Computed values

chalcopyrite AgGaSe₂ [#122], under an applied pressure of 3 GPa / HSE06 / lattice constant a 5.946 Å / lattice constant c 10.83 Å / density 5.820 g/cm³ / mean distance to the nearest neighbour 2.450 Å / shortest distance from Ag to its first shell of neighbours 2.616 Å / longest distance from Ag to its first shell of neighbours 2.616 Å; vs experiment: AgGaSe2 (I-42d) at ambient pressure: density 5.71 g/cm³ (single crystal); AgGaSe2 (chalcopyrite, I-42d) at ambient pressure: a = 5.98, c = 10.88 Å (298 K)